Computed values

r2SCAN+rVV10 run on K3MnPu2Se6 in C2/m finished: local magnetic moment on Mn = 4.46 μB, local magnetic moment on Pu = 4.56 μB
r²SCAN run on CClLa2N3 in Cmmm finished: average Bader volume per La atom = 20.4 Å^3, average Bader volume per C atom = 6.8 Å^3, average Bader volume per N atom = 16.7 Å^3, average Bader volume per Cl atom = 30.0 Å^3
r2SCAN+rVV10 run on ZrTe5 in Cm finished: rate of change of the band gap with pressure = -82.5 meV/GPa, calculated slope of E_g versus the natural logarithm of volume = 1.63 eV, calculated volume deformation potential of the minimum direct band gap = -0.24 eV, bulk modulus = 19.8 GPa
r2SCAN+U run on AgNiInF6 in P-31c finished: average Ag Bader charge = 0.84 e, average Ni Bader charge = 1.49 e, average In Bader charge = 2.18 e, average F Bader charge = -0.75 e